Computed values

We ran DFT-HSE06 on an adatom of Ni on free-standing monolayer 1T-HfS2 (remark: such sites, shapes and spins missed their lab check) and found that its M_tot (spin only, q = +2) is 2 μ_B, its d_min(Ni–S) in charge state +2 is 2.24 Å, its perpendicular height of the Ni atom above the sheet's outermost atomic plane for q = +2 is 1.03 Å, its Ni Bader charge, charge state +2 is 0.92 e, its M_tot (spin only, q = +1) is 1 μ_B and its d_min(Ni–S) in charge state +1 is 2.23 Å.
We ran DFT-HSE06 on a C dangling bond (backed by three Si) near the interface of SiO2 on 4H-SiC(11-20) (0.9 Å into the 4H-SiC from interface 2) (remark: one site in one model) and found that its net spin magnetic moment in charge state +1 is 0.00 μ_B, its shortest bond length of the C atom, to Si, charge state +1 is 1.881 Å and its intrinsic atomic orbital charge, C atom, q = +1 is -0.58 e.
We ran DFT-HSE06 on N on Se's site in free-standing monolayer MoSSe (Janus 2H) (remark: such sites, shapes and spins missed their lab check) and found that its M_tot (spin only, q = +1) is 0.0 μ_B, its d_min(N–Mo) in charge state +1 is 1.96 Å, its N Bader charge, charge state +1 is -1.14 e, its M_tot (spin only, q = 0) is 1 μ_B, its d_min(N–Mo) in charge state 0 is 1.98 Å and its N Bader charge, charge state 0 is -1.14 e.
We ran r2SCAN+rVV10 on one Cl atom on free-standing monolayer h-BN with a divacancy (at the transition state for passing through) (remark: bonds of the sheet break open) and found that its total magnetic moment μ_tot (spin contribution) is 1 μ_B.
When an O dangling bond (backed by one Si) near the interface of amorphous SiO2 on monolayer MoS2 (0.5 Å into the amorphous SiO2 from interface 1) is calculated with HSE06+D3(BJ) (remark: one site in one model), the net spin magnetic moment in charge state -1 is 0.00 μ_B, the shortest bond length of the O atom, to Si, charge state -1 is 1.537 Å and the intrinsic atomic orbital charge, O atom, q = -1 is -1.05 e.
When hydrogen interstitial close to the amorphous HfO2/amorphous Al2O3 interface (0.8 Å into the amorphous Al2O3 from interface 2, bonded to 1 O at charge +1, bonded to 2 Hf at charge -1) is calculated with DFT-HSE06 (remark: one site in one model; the H stays a proton, with its electrons on the stack's own atoms; a charge may be bound only by the small cell), the net spin magnetic moment in charge state 0 is 1 μ_B, the shortest bond length of the H atom, to O, charge state 0 is 0.978 Å, the intrinsic atomic orbital charge, H atom, q = 0 is 0.38 e and the largest Hirshfeld-projected spin on any one atom, an Hf atom, charge state 0 is 0.36 μ_B.
We ran DFT-HSE06 on O vacancy in the vicinity of the a-InGa3Zn2O8/a-HfO2 interface (0.2 Å into the amorphous HfO2 from interface 1, at a site bonded to 2 Hf + 1 In) (remark: one site in one model) and found that its net spin magnetic moment in charge state 0 is 0.00 μ_B and its minimum Hf-In distance across the vacancy (q = 0) is 2.97 Å.
We ran DFT-HSE06 on an O vacancy with added 2 F near the interface of amorphous Al2O3 on bixbyite In2O3(001) (0.1 Å into the amorphous Al2O3 from interface 1) (remark: one site in one model) and found that its net spin magnetic moment in charge state 0 is 0.00 μ_B.
We ran HSE06+D3(BJ) on a near-interface O dangling bond back-bonded to two Hf for amorphous HfO2 on monolayer MoS2 (1.2 Å into the amorphous HfO2 from interface 1) (remark: one site in one model) and found that its net spin magnetic moment in charge state -1 is 0.00 μ_B, its shortest bond length of the O atom, to Hf, charge state -1 is 1.972 Å and its intrinsic atomic orbital charge, O atom, q = -1 is -0.78 e.
When an O vacancy with added 2 F near the interface of amorphous SiO2 on amorphous InGaZnO4 (1.6 Å into the amorphous SiO2 from interface 1) is calculated with DFT-HSE06 (remark: one site in one model), the net spin magnetic moment in charge state 0 is 0.00 μ_B.
We ran DFT-HSE06 on O vacancy in the vicinity of the a-Al2O3/a-ZrO2 interface (3.0 Å into the amorphous Al2O3 from interface 1, at a site bonded to 3 Al) (remark: one site in one model) and found that its net spin magnetic moment in charge state +2 is 0.00 μ_B and its d_min(Al–Al) across the vacancy, q = +2 is 3.30 Å.
We ran DFT-HSE06 on Cu on W's site in free-standing monolayer 2H-WS2 (remark: the spin is unsure; may be a broken-symmetry spin state; such sites, shapes and spins missed their lab check) and found that its M_tot (spin only, q = -2) is 1 μ_B.
We ran DFT-HSE06 on oxygen interstitial close to the amorphous Al2O3/amorphous InGaZnO4 interface (5.3 Å into the amorphous InGaZnO4 from interface 2, bonded to 1 Ga + 1 O + 1 Zn at charge +2, bonded to 1 Ga + 2 In at charge -2) (remark: one site in one model; the defect moves or rebonds away from this site; its depth differs with its charge) and found that its net spin magnetic moment in charge state +2 is 0.00 μ_B, its closest-neighbor bond length of the O atom, to another O, charge state +2 is 1.431 Å and its intrinsic atomic orbital charge, O atom, q = +2 is -0.52 e.
When free-standing monolayer 1H-MoS2 with two S vacancies, one in each face and as close as they can be (in a periodic sheet of 79 atoms) is calculated with r2SCAN+rVV10, the total magnetic moment μ_tot (spin contribution) is 0.00 μ_B, the radius of the widest straight channel through the sheet (to the nuclei) is 1.73 Å and the largest displacement of an atom as the defect relaxes is 0.19 Å.
When interstitial H near the interface of Al2O3 on 4H-SiC(0001) (4.8 Å into the 4H-SiC from interface 2, the C face, (000-1), of 4H-SiC against Al2O3, bonded to 1 C + 1 Si at charge +1, bonded to 3 Si at charge -1) is calculated with DFT-HSE06 (remark: one site in one model), the net spin magnetic moment in charge state 0 is 1 μ_B, the intrinsic atomic orbital charge, H atom, q = 0 is 0.01 e and the largest Hirshfeld-projected spin on any one atom, an H atom, charge state 0 is 0.27 μ_B.
We ran DFT-HSE06 on interstitial H near the interface of amorphous Al2O3 on amorphous InGa3Zn2O8 (0.6 Å into the amorphous Al2O3 from interface 1, bonded to 1 O at charge +1, bonded to 2 O at charge -1) (remark: one site in one model; the H stays a proton, with its electrons on the stack's own atoms) and found that its net spin magnetic moment in charge state -1 is 0.00 μ_B, its shortest bond length of the H atom, to O, charge state -1 is 1.056 Å and its intrinsic atomic orbital charge, H atom, q = -1 is 0.36 e.
We ran DFT-HSE06 on a Ge dangling bond (backed by three Ge) near the interface of nitrided GeO2 on Ge(001) (0.9 Å into the Ge from interface 1) (remark: one site in one model) and found that its net spin magnetic moment in charge state 0 is 1 μ_B, its closest-neighbor bond length of the Ge atom, to another Ge, charge state 0 is 2.424 Å, its intrinsic atomic orbital charge, Ge atom, q = 0 is 0.01 e and its largest Hirshfeld-projected spin on any one atom, an Ge atom, charge state 0 is 0.50 μ_B.
When a Si vacancy near the interface of HfO2/SiO2 on Si0.75Ge0.25(001) strained to Si (1.7 Å into the Si0.75Ge0.25 from interface 1, the upper (001) face of Si0.75Ge0.25 against SiO2, at a site bonded to 1 Ge + 3 Si) is calculated with DFT-HSE06 (remark: one site in one model), the net spin magnetic moment in charge state -1 is 1 μ_B, the d_min(Si–Si) across the vacancy, q = -1 is 3.27 Å and the largest Hirshfeld-projected spin on any one atom, an Si atom, charge state -1 is 0.32 μ_B.
When oxygen interstitial close to the amorphous Al2O3/amorphous InGaZn4O7 interface (7.0 Å into the amorphous InGaZn4O7 from interface 2, bonded to 1 In + 3 Zn at charge +2, bonded to 1 Ga + 2 In + 1 Zn at charge -2) is calculated with DFT-HSE06 (remark: one site in one model; the defect moves or rebonds away from this site), the net spin magnetic moment in charge state +2 is 0.00 μ_B, the shortest bond length of the O atom, to Zn, charge state +2 is 1.952 Å and the intrinsic atomic orbital charge, O atom, q = +2 is -1.24 e.
We ran DFT-HSE06 on CH on P's site in free-standing monolayer phosphorene (remark: such sites, shapes and spins missed their lab check) and found that its M_tot (spin only, q = 0) is 0.0 μ_B.
When an N vacancy near the interface of Si2N2O on Si(001) (2.6 Å into the amorphous Si2N2O from interface 2, at a site bonded to 3 Si) is calculated with DFT-HSE06 (remark: one site in one model; the defect moves or rebonds away from this site), the net spin magnetic moment in charge state 0 is 1 μ_B, the d_min(Si–Si) across the vacancy, q = 0 is 3.06 Å and the largest Hirshfeld-projected spin on any one atom, an Si atom, charge state 0 is 0.53 μ_B.
When Ir on Pt's site beside a vacancy of S in free-standing monolayer 1T-PtS2 is calculated with DFT-HSE06 (remark: such sites, shapes and spins missed their lab check), the M_tot (spin only, q = -1) is 0.0 μ_B, the d_min(Ir–S) in charge state -1 is 2.29 Å, the Ir Bader charge, charge state -1 is 0.52 e, the M_tot (spin only, q = -2) is 1 μ_B, the d_min(Ir–S) in charge state -2 is 2.27 Å and the Ir Bader charge, charge state -2 is 0.53 e.
When a Si dangling bond (backed by two Si and one Ge, a centre of the Pb family) with B in place of the Si near the interface of SiO2/Si0.5Ge0.5(001) interface with the Si0.5Ge0.5 strained to Si (0.9 Å into the Si0.5Ge0.5 from interface 1) is calculated with DFT-HSE06 (remark: one site in one model), the net spin magnetic moment in charge state 0 is 0.00 μ_B, the shortest bond length of the B atom, to Si, charge state 0 is 1.971 Å and the intrinsic atomic orbital charge, B atom, q = 0 is -0.50 e.
When W_In with added H near the a-Al2O3/a-In3GaZn2O8 interface (0.3 Å into the amorphous In3GaZn2O8 from interface 1) is calculated with DFT-HSE06 (remark: one site in one model), the net spin magnetic moment in charge state +4 is 0.00 μ_B.
We ran DFT-HSE06 on an O vacancy with added 2 H near the interface of amorphous Al2O3 on β-Ga2O3(-201) (1.1 Å into the β-Ga2O3 from interface 1) (remark: one site in one model) and found that its net spin magnetic moment in charge state +2 is 0.00 μ_B.
When a Si dangling bond (backed by three Si, a centre of the Pb family) near the interface of Si(110)/SiO2 interface (0.9 Å into the Si from interface 2) is calculated with DFT-HSE06 (remark: one site in one model), the net spin magnetic moment in charge state -1 is 0.00 μ_B, the closest-neighbor bond length of the Si atom, to another Si, charge state -1 is 2.296 Å and the intrinsic atomic orbital charge, Si atom, q = -1 is -0.39 e.
We ran DFT-HSE06 on the cross-layer V_Se–O_Se complex in freestanding single-layer 2H-MoSe2 (remark: such sites, shapes and spins missed their lab check) and found that its M_tot (spin only, q = -1) is 1 μ_B, its d_min(O–Mo) in charge state -1 is 2.03 Å and its O Bader charge, charge state -1 is -1.12 e.
When hydrogen interstitial close to the amorphous HfO2/amorphous In3GaZn2O8 interface (3.6 Å into the amorphous In3GaZn2O8 from interface 2, bonded to 1 O at charge +1, bonded to 1 In at charge -1) is calculated with DFT-HSE06 (remark: one site in one model), the net spin magnetic moment in charge state -1 is 0.00 μ_B, the shortest bond length of the H atom, to In, charge state -1 is 1.862 Å and the intrinsic atomic orbital charge, H atom, q = -1 is -0.21 e.
We ran DFT-HSE06 on CH on Se's site in free-standing monolayer 2H-WSe2 (remark: a carrier spreads over the cell; such sites, shapes and spins missed their lab check) and found that its M_tot (spin only, q = 0) is 1 μ_B.
We ran DFT-HSE06 on O vacancy in the vicinity of the a-SiO2/a-Al2O3 interface (2.6 Å into the amorphous Al2O3 from interface 1, at a site bonded to 3 Al) (remark: one site in one model) and found that its net spin magnetic moment in charge state +1 is 1 μ_B, its d_min(Al–Al) across the vacancy, q = +1 is 3.08 Å and its largest Hirshfeld-projected spin on any one atom, an Al atom, charge state +1 is 0.56 μ_B.
We ran DFT-HSE06 on an adatom of Li on free-standing monolayer 1T-SnS2 (remark: a carrier spreads over the cell; such sites, shapes and spins missed their lab check) and found that its M_tot (spin only, q = 0) is 1 μ_B, its d_min(Li–S) in charge state 0 is 2.44 Å, its perpendicular height of the Li atom above the sheet's outermost atomic plane for q = 0 is 1.33 Å and its Li Bader charge, charge state 0 is 0.91 e.
When in-plane O_Te + V_Te pair in a suspended 2H-MoTe2 monolayer is calculated with DFT-HSE06 (remark: such sites, shapes and spins missed their lab check), the M_tot (spin only, q = +1) is 1 μ_B, the d_min(O–Mo) in charge state +1 is 2.00 Å, the O Bader charge, charge state +1 is -1.12 e, the M_tot (spin only, q = 0) is 0.0 μ_B, the d_min(O–Mo) in charge state 0 is 2.02 Å and the O Bader charge, charge state 0 is -1.13 e.